First-principles data

hexagonal NbReSi (P-62m, No. 189), (10-10) face, film 17.7 angstroms in thickness by GGA-PBEsol -> surface energy σ 2.9 J m-2